RPBE predicts that hcp Ru (11-23)[1-100] symmetric tilt grain boundary containing B (areal solute density 1/0.83 nm⁻²) (remark: the same calculation in r2SCAN missed its lab check) has a segregation energy from an interstitial site in bulk Ru (negative if bound) (most stable site) of -1.94 eV.